With r²SCAN+SOC, we obtain for Ca3Zn2Ga (P4/mmm) a formation energy from the elements of -0.32 eV/atom. Calculations on AgPdZr (I4mm) with r²SCAN yield a formation energy from the elements of -0.48 eV/atom.